DFT-PBEsol gives AlGaN2 (space group #123) (at the lattice parameters of ScGaN2) a bulk elastic modulus of 111 GPa.

DFT (r2SCAN) predicts that FeNiGeO4 (space group #62) has a maximum local spin moment of 3.640 Bohr magnetons.

DFT-PBE gives TaVTe8 (space group #89) an electronic DOS in a window of about ±0.2 eV centered on the Fermi energy of 0.310 states/eV per atom, a degree of spin polarisation around EF of 1.99 % and a maximum local spin moment of 0.647 Bohr magnetons.

DFT-PBEsol predicts that TiTaC2 (space group R-3m) has an electronic DOS in a window of about ±0.2 eV centered on the Fermi energy of 0.295 states/eV per atom and a Fermi velocity averaged over the Fermi surface of 6.767 10⁵ m/s.

DFT-PBE gives Co2RuPtCu4 (space group P4mm) an electronic DOS in a window of about ±0.2 eV centered on the Fermi energy of 0.760 states/eV per atom, a degree of spin polarisation around EF of -28.21 % and a maximum local spin moment of 1.734 Bohr magnetons.

MACE-MPA-0 (machine-learned potential) predicts that SnSrTi2O6 (space group #38) has a bulk elastic modulus of 70 GPa.

DFT-PBE predicts that CoRuGeSi (space group #99) has a density ρ of 8.246 g/cm³, a mean nearest-neighbor separation of 2.388 Å, an a of 3.152 Å, a lattice constant c of 5.285 Å and an average distance from the Ru site to its 10 nearest neighbors of 2.675 Å.

revPBE predicts that TiNb2MoN4 (space group #156) (biaxial ε∥ = +1%, (11-20) plane) has an electronic DOS in a window of about ±0.2 eV centered on the Fermi energy of 0.389 states/eV per atom.